Calculated properties

BaPt4Si4 (I4/m), (100) surface plane, 8.4 Å film
functional: optPBE-vdW
density of states within about 0.2 eV of the Fermi level: 0.336 states/eV per atom